Formula, Space group, Functional, V/N [Å^3/atom]
Ca5La4Pd6, R3, r²SCAN, 27.1